Q: What does binary-encounter-Bethe (BEB) theory on Hartree-Fock orbitals with an ωB97M-V threshold give for gaseous HF (name: hydrogen fluoride) (remark: not checked against measurements)?
A: The total cross section for ionization by electron impact at 500 eV is 1.04 Å² and the total cross section for ionization by electron impact at 1000 eV is 0.664 Å².